Computed values

compound & space group & theory & result \\
\hline
TiZr$_{3}$O$_{8}$ & I$\bar{4}$2m & r2SCAN & in-plane (ab) hole effective mass 2.4 mₑ; c-axis hole effective mass 2.0 mₑ \\
CH$_{7}$ClCuN$_{2}$O$_{6}$ & Pnma & r2SCAN+rVV10 & hole effective mass along [010] 3.8 mₑ; hole eff. mass (a direction) 19 mₑ \\